DFT results

r2SCAN+D3(BJ) run on In3GaSe3S [R3m] finished: mean electron effective mass = 0.13 electron masses